Computed values

r²SCAN ΔSCF on r²SCAN+rVV10 geometries predicts that a Cl atom (in Cl3HOTa; bonded to Ta) of the adsorbed product of the step O-TaCl4* + H2O → O-TaCl3(OH)* + HCl (earlier: TaCl5 binds at O-H and loses Cl as HCl) on amorphous InGaZnO4 surface with OH at an areal density of 6.9 nm⁻² (surface coverage 0.86 nm⁻²) (remark: not checked against measurements; one small patch, and a learned potential made the glass; the surface is metastable, as it has a lower form; the product may have lower forms) has a Cl 2p3/2 core-level shift vs. the mean of the 5 Cl atoms bonded to Ta in gas-phase TaCl5 of -1.92 eV, an initial-state effect on the chlorine 2p3/2 binding-energy shift with respect to Cl bound to Ta in gas-phase TaCl5, an average over 5 such atoms of -1.20 eV and a final-state component of the Cl 2p3/2 core-level shift (CLS) vs. Cl bonded to Ta in gas-phase TaCl5, mean of 5 such atoms of -0.72 eV.
rev-vdW-DF2//r²SCAN+rVV10 gives the reaction AlCH3(g) + H* → AlH(CH3)* (insertion in a surface bond) at a surface C atom at a step's edge on stepped H-terminated 4H-SiC(0001) surface with bilayer-high steps (slab model with a 2.62 nm² lateral cell) (remark: not checked against measurements; a barrierless path may exist) an activation energy from the adsorbed state of 1.21 eV, a transition state energy with respect to the isolated reactants of 0.93 eV, a reverse barrier of 2.11 eV and a ΔE‡_overall, largest rise from any state to a subsequent one of 1.21 eV.
HSE06-D3(BJ) on r²SCAN+rVV10 geometries predicts that one Cl atom on free-standing monolayer 1H-MoS2 with O in place of one S of the upper face (remark: r2SCAN+rVV10 missed the one such barrier measured; bonds of the sheet break open; new bonds form within the sheet; the atom probably desorbs more easily than it passes; partly strain, at r2SCAN+rVV10's lattice constant) has a translocation barrier from the upper-side landing site of 6.79 eV and a ΔE‡ for passage from below, landing-site reference of 6.79 eV.
harmonic transition-state theory on r²SCAN+rVV10//rev-vdW-DF2 predicts that the reaction (Cp)* → cyclo[CCHCHCHCH]* + H* on Ir(211) precovered with 5.5 O per nm² (slab area 1.09 × 10⁻¹⁴ cm² per cell) (remark: the same calculation in rev-vdW-DF2 missed its lab check on clean surfaces' barriers) has a log10(k_f/s⁻¹) at 200 °C of 3.1, a log10(k_f/s⁻¹) at 300 °C of 5.0, a log10(k_f/s⁻¹) at 400 °C of 6.3 and a common logarithm of the rate constant of the back reaction in s⁻¹ per site, at 300 °C and unit coverages of 4.8.
HISS gives interstitial H (H_i) in h-boron nitride (total magnetization (μB): 0 for q = +1, 1 for q = 0) (remark: one charge is never the lowest (negative U); the carrier changes its orbital on the way; such barriers missed their lab check, and real ones can be far lower) a classical barrier for hole capture at charge state 0 (configuration-coordinate diagram) of 0.23 eV.
r²SCAN+rVV10 predicts that the band of the symmetric N-C stretch of CH3 bonded to N (one mode per cell) at the reacting site before the step NMe2* + H* → HNMe2 (earlier: HNMe2 dissociates at a bond to H) on bare Ru(0001) surface (computational cell 1.0 nm² in area) (remark: not checked against measurements) has an I_IR per cell (E ⊥ surface) of 5.9 km/mol.
r2SCAN gives an O atom (bonded to 1 In, 1 Ga and 2 Zn; 2.72 Å from the defect) at an O vacancy holding one H (charge -1; as H on metal; the missing O was bonded to 1 In, 1 Ga and 1 Zn; nearest metals Ga at 1.5 Å, Zn at 1.9 Å, In at 2.0 Å, Zn at 3.4 Å and Zn at 3.7 Å) in amorphous In-Ga-Zn oxide (In:Ga:Zn = 2:1:2) (remark: such values missed their lab check; a learned potential made the glass; it may ionize in a larger cell; metals trap two of the electrons, and in HSE06 such forms are almost never as stable as charge +1) a C_Q(¹⁷O) of -2.56 MHz and an EFG asymmetry parameter η of 0.51.
r2SCAN predicts that 90° Shockley partial dislocation with an Ru interstitial in Si (silicon) (Fd-3m) (Burgers vector 1/6⟨112⟩, line along ⟨110⟩, glide plane (111), core structure: glide set, with the single-period reconstruction, one defect per 15.4 Å of line) (remark: this method missed its lab check) has a dislocation binding energy of the defect with charge 0, positive if attractive of 1.14 eV.
transition-state theory on r²SCAN+rVV10 predicts that Si/WC(0001) (W-terminated, clean), single adatom (remark: this method missed its lab check on barriers) has a rate constant k_hop(25 °C) per path, easiest direction of 1.6e+06 s⁻¹, a rate constant k_hop(100 °C) per path, easiest direction of 3.1e+07 s⁻¹, a rate constant k_hop(250 °C) per path, easiest direction of 9.1e+08 s⁻¹ and a rate constant k_hop(400 °C) per path, easiest direction of 6e+09 s⁻¹.
HSE06 on r²SCAN geometries gives an H atom (neighbours Ga at 1.83 Å (which has 5 O), In at 1.84 Å (4 O); nearest O at 2.66 and 2.67 Å) at an O vacancy holding one H (charge +1; as H on metal; the missing O was bonded to 2 In and 1 Ga; nearest metals In at 1.9 Å, Ga at 2.0 Å, In at 2.5 Å, In at 3.4 Å and In at 3.4 Å) in a-InGaO (In:Ga = 2:1) (remark: such values missed their lab check, which had only other elements; a learned potential made the glass) a C_Q (e²qQ/h) of ²H of 0.058 MHz and an EFG asymmetry parameter η of 0.21.
r²SCAN with HSE06 band edges predicts that a H substitutional on F (H_F) in orthorhombic yttrium fluoride (on the 8d site with 3 Y + 8 F neighbours at a mean 2.55 Å, in the growth that favours it most, with chemical potentials relative to the elements of -0.71 eV for H and -5.66 eV for F) (remark: not checked against measurements) has a formation energy (charge +2, Fermi level at VBM) of -9.20 eV, a formation energy (charge 0, Fermi level at VBM) of 0.32 eV, a formation energy (charge -1, Fermi level at VBM) of 9.73 eV, a formation energy (charge -2, Fermi level at VBM) of 19.17 eV and an E_form (E_F at midgap) of 0.32 eV.
r2SCAN gives hydrogen trapped by the niobium vacancy in Nb4N3 (I4/mmm) (lowest in energy of the symmetry-distinct Nb sites) (remark: not checked against measurements) a log10 of the vacancy-to-host-atom ratio at which half of the hydrogen is trapped at 100 °C of -3.7, a log10 of the vacancy-to-host-atom ratio at which half of the hydrogen is trapped at 400 °C of -2.5 and a log10 of the vacancy-to-host-atom ratio at which half of the hydrogen is trapped at 800 °C of -1.9.
PBEsol predicts that randomly placed W atoms on Mo sites in Mo (Im-3m) (25.0 per 100 lattice sites) has a typical W–W nearest-neighbor distance of 2.71 angstrom, a typical interatomic distance from tungsten to the closest molybdenum atom of 2.71 angstrom and a typical Mo–Mo nearest-neighbor distance of 2.70 angstrom.
PBEsol on r²SCAN+rVV10 geometries gives a free-standing (001) slab of tetragonal (P42/nmc) Hf0.5Zr0.5O2 with 8 cation layers (cations ordered in alternating Hf and Zr planes, 2 H2O added to each face of the 26 Å² surface cell, Miller indices for a 3.6 × 3.6 × 5.2 Å cell) (remark: not checked against measurements; it may have no barrier to the lower form; sensitive to the arrangement of H; only metastable) an unsigned vacuum potential jump ΔV_vac between opposite faces of 0.78 eV.
r2SCAN gives decohesion between adjacent (0001) planes in Cd (cadmium) (P63/mmc) (split where the atomic layer spacing is 2.90 Å) a rigid decohesion energy at an opening of 0.15 Å of 0.012 J/m^2, a rigid decohesion energy at an opening of 0.3 Å of 0.042 J/m^2, a rigid decohesion energy at an opening of 0.45 Å of 0.083 J/m^2, a rigid decohesion energy at an opening of 0.6 Å of 0.128 J/m^2, a rigid decohesion energy at an opening of 0.68 Å of 0.154 J/m^2 and a rigid decohesion energy at an opening of 0.8 Å of 0.192 J/m^2.
r²SCAN molecular dynamics predicts that the recoil ejection of Hf from the surface of rearranged form of bare monoclinic HfO2(001), then modified (O replaced by 2 F: 0.9 per nm²) (kick along the outward normal to the Hf atom, which has 5 Hf-O and 1 Hf-F bonds to the surface and lies 1.20 Å below the highest atom, 1.06 nm² cell at 0 K, one trajectory after a recoil of 18.36 eV, the departing fragment being the kicked atoms with any ligands that hung on them, less any that have broken away) has an out-of-plane kinetic energy of the departing fragment at 115.26 fs of 2.73 eV, an out-of-plane kinetic energy of the departing fragment at 145.26 fs of 2.29 eV, an out-of-plane kinetic energy of the departing fragment at 180.13 fs of 1.48 eV and an out-of-plane kinetic energy of the departing fragment at 219.9 fs of 1.40 eV.
r²SCAN with HSE06 band edges predicts that a Sc substitutional on Y (Sc_Y) in yttrium aluminum garnet (YAG) has a maximum stable charge state of 1 e.
PBEsol on r²SCAN geometries predicts that an extra Sn atom in hydrogenated amorphous silicon carbide (SiC:H) with 42% H (charge +2, Fermi level at mid-gap, mean over cells' lowest sites) (remark: not checked against measurements; the glass is a bond-switching model) has a dissolution energy relative to bulk Sn of 4.25 eV and a solution energy relative to a free Sn atom of 0.68 eV.
rev-vdW-DF2 gives the reaction SiH3CH3* → SiH2CH3* + H* on Si-terminated PtSi(011) (axes b < a < c) precovered with 15.8 Si per nm² (slab area 1.58 × 10⁻¹⁴ cm² per cell) (remark: not checked against measurements; the surface itself rearranges; the layer rearranges into a lower form than its reference; an adsorbed state may be short-lived; the search may have missed a lower arrangement of the layer) a reaction energy at infinite separation of the adsorbed species of -1.26 eV.
r2SCAN gives the Ni–vacancy pair (V_Ti–Ni_Ti) in α-titanium (P63/mmc) (at the energy minimum of the migration path) (remark: a rival form or path lies close; the same calculation in PBEsol missed its lab check) an Ω_rel of -13.9 Å³.
HSE06-D3(BJ)//r²SCAN+rVV10 gives the etch step (*O)3SiF + CF2(g) → (*O)2SiF-CF2-*O (CF2 inserting into the Si-O back bond) on amorphous SiO2 surface with 4.1 fluorine atoms per square nanometer (Si site with starting neighbours F 1.56 Å, O 1.61 Å, O 1.62 Å, O 1.64 Å, the 1.62 Å bond being cleaved, cell area 1.45 nm²) (remark: one edge is a state of the slab's back; one patch of a glass that a learned potential made; one site of one small amorphous model; the surface is metastable, as it has a lower form) a computed E_g of the thin slab before reaction, surface states included of 7.63 eV, a position of the slab's highest filled level prior to reaction, with the vacuum level set to zero of -9.82 eV, a lowest unoccupied level of the slab relative to the vacuum level before reaction of -2.19 eV, a computed thin-slab band gap including surface states at the transition state of 6.12 eV and a computed E_gap (thin slab, incl. surface states, products adsorbed) of 7.27 eV.
HSE06 gives a Ca substitutional on Sn (Ca_Sn) in rutile tin dioxide (P42/mnm) (charge +1, spin 3/2, about Cs symmetry, nucleus: O with 2 Sn at 2.13 to 2.14 Å and 1 Ca at 2.32 Å, with the most spin, mean of 3 alike) (remark: the ground state is unsure) an isotropic part of the ¹⁷O hyperfine tensor of -16.0 MHz, an anisotropic part b of the ¹⁷O hyperfine interaction (A∥ = a_iso + 2b) of -43.3 MHz, a C_Q(¹⁷O) of -14.0 MHz, an EFG asymmetry parameter η of 0.55, an atomic spin population (Voronoi partitioning) of 0.886 electrons and an integrated s spin density inside the atomic PAW sphere of 0.013 electrons.
harmonic transition-state theory on optB88-vdW//rev-vdW-DF2 gives the reaction AlCpCl* → Al(Cp)* + Cl* on Al/Ru-terminated RuAl(110) (remark: the same calculation in rev-vdW-DF2 missed its lab check on barriers; an adsorbate's ring lies on the surface, and has nearly left its metal) a log10(k_f/s⁻¹) at 200 °C of 7.6, a log10(k_f/s⁻¹) at 300 °C of 8.4, a log10(k_f/s⁻¹) at 400 °C of 9.0 and a common logarithm of the rate constant of the back reaction in s⁻¹ per site, at 300 °C and unit coverages of 12.7.
r2SCAN gives Zn2SnO4 (P4122) doped with 3.1×10^21 cm^-3 Mo on Zn sites (12.5% substitution) (uncharged dopants in a regular array, each next to 6 oxygen atoms, r2SCAN lattice as before doping, SOC ignored) (remark: not checked against measurements; one dopant per cell can't show mixed charge states) a number of free electrons donated by each dopant atom of 1.
HSE06 predicts that Hf0.5Zr0.5O2 (monoclinic, P21/c) with anion-site fractions of 3.12% N and 3.12% F (relaxed lattice parameters and positions (zero stress), one Hf16Zr16O60N2F2 SQS, no configurational averaging) (remark: not checked against measurements) has a min(a_pc, b_pc, c_pc) of 5.152 angstrom, an intermediate pseudocubic lattice constant of 5.185 angstrom and a pseudocubic long-axis length of 5.319 angstrom.
LAK on r²SCAN geometries gives a Zn atom (bonded to 4 O; to 5 O without the defect; 3.75 Å from the defect) at an O vacancy holding one H (charge -1; as H on metal; the missing O was bonded to 2 In and 2 Zn; nearest metals Zn at 1.9 Å, In at 2.1 Å, In at 2.3 Å, Zn at 2.7 Å and Zn at 3.2 Å) in a-InZnO (In:Zn = 1:2) (remark: such values missed their lab check; a learned potential made the glass; it may ionize in a larger cell; metals trap two of the electrons, and in HSE06 such forms are almost never as stable as charge +1) a ⁶⁷Zn NQCC (C_Q) of 23.3 MHz.
r2SCAN predicts that the H-Sn pair (H_i–Sn_In) in ZB indium phosphide (defect charge of 0) has a net atomic charge from Bader analysis for one P atom 0.8 Å from the center of the defect of -0.13 e, a ⟨q_Bader⟩ over 3 In atoms at 2.7 Å from the defect centre of 0.81 e, a ⟨q_Bader⟩ over 5 P atoms at 4.2 Å from the defect centre of -0.84 e, a ⟨q_Bader⟩ over 3 P atoms at 4.3 Å from the defect centre of -0.81 e, a ⟨q_Bader⟩ over 4 In atoms at 4.9 Å from the defect centre of 0.83 e and a ⟨q_Bader⟩ over 3 In atoms at 6.5 Å from the defect centre of 0.81 e.
binary-encounter-Bethe (BEB) theory on G0W0 levels//ωB97X-D3(BJ) gives gaseous NbF2Cl (name: chlorodifluoroniobium) (remark: not checked against measurements) a Maxwellian EII rate coefficient at kT_e = 2 eV of 3e-16 m³/s, a Maxwellian EII rate coefficient at kT_e = 3 eV of 2.2e-15 m³/s, a Maxwellian EII rate coefficient at kT_e = 5 eV of 1.4e-14 m³/s and a Maxwellian EII rate coefficient at kT_e = 10 eV of 7e-14 m³/s.
r2SCAN gives Mg on Ga's site next to Se on As's site in zinc-blende GaAs (F-43m) (charge 0, atom: Se with 3 Ga at 2.52 to 2.53 Å and 1 Mg at 2.59 Å, part of the defect) a ground-state Bader charge of Se of -0.92 e.
r²SCAN+rVV10 gives a C atom (bonded to H and 2 C, and to Cu of the surface; one of 3 alike) of intact adsorbed Ru(EtCp)2 on pristine Cu(100) (surface coverage 0.99 nm⁻²) (remark: partly dissociated, with a bond stretched by over 18%) a C–H bond length of 1.08 angstrom, a d_C-C of 1.43 angstrom, a bond length between adsorbate C and surface Cu of 2.23 angstrom and a vertical distance above the highest heavy atom of the adsorbate-free surface of 2.2 angstrom.
HSE06 predicts that interstitial Ag (Ag_i) in ordered PbZr0.5Ti0.5O3 (R3m) (remark: this charge state isn't settled) has a nearest-neighbour distance d_NN of Ag (neighbour: O), charge +6 of 1.98 angstrom, a nearest-neighbour distance d_NN of Ag (neighbour: O), charge +5 of 1.98 angstrom, a nearest-neighbour distance d_NN of Ag (neighbour: O), charge +3 of 1.98 angstrom, a nearest-neighbour distance d_NN of Ag (neighbour: O), charge +2 of 2.13 angstrom, a nearest-neighbour distance d_NN of Ag (neighbour: O), charge +1 of 2.25 angstrom and a nearest-neighbour distance d_NN of Ag (neighbour: O), charge -1 of 2.30 angstrom.
r2SCAN predicts that a C dangling bond (backed by three Si) with added H near the interface of SiO2 on the polar faces of 4H-SiC (model 4) (0.9 Å into the 4H-SiC from interface 2, the C face, (000-1), of 4H-SiC against SiO2) (remark: one site in one model; this method missed its lab check) has a carbon-hydrogen bond length, charge state 0 of 1.100 angstrom, a harmonic ν(C-H) at charge state 0 of 3001 cm⁻¹, an anharmonic ν̃(C–H) stretch, charge state 0 of 2882 cm⁻¹, a harmonic ω(C-D) at charge state 0 of 2203 cm⁻¹ and an anharmonic C-D stretch wavenumber at charge state 0 of 2139 cm⁻¹.